Within r²SCAN+rVV10, ordered WTe0.5S1.5 (Pm) is found to have a shear modulus of 37 GPa and a Young's modulus of 89 GPa.
AuDySrTe3 (Pnma) was studied in r²SCAN+rVV10 (remark: 4f moments left out), where its magnetic moment equals 0.00 μB/atom.
ZrSi (F-43m) was studied in r²SCAN+rVV10, where its density equals 3.53 g/cm³, its energy above competing phases equals 1380 meV/atom and its cohesive energy equals 5.01 eV/atom. Experimentally, ZrSi (FeB type, Pnma) has a density of 5.66 g/cm³.
Within r²SCAN, a SnSc2S5(101) slab (C2/m) is found to have a surface energy of 0.37 J/m2.
an Y3Se4(111) slab (Cmmm) was studied in r²SCAN, where its work function equals 3.48 eV.
Within r²SCAN, Na2IrTaO6 (P21/c) is found to have a density of 7.56 g/cm³, an energy above competing phases of 27 meV/atom, a cohesive energy of 5.44 eV/atom and a states at Fermi level of 0.21 per eV per atom.
Ta2Zn4O9 (P-3c1) was studied in r²SCANh, where its calculated least direct gap equals 4.60 eV, its calculated band gap with spin-orbit coupling equals 4.51 eV, its density equals 7.82 g/cm³ and its energy above competing phases equals 30 meV/atom.
AlHf4N3 (P63/mmc) was studied in r²SCAN, where its shear modulus equals 135 GPa and its Young's modulus equals 333 GPa.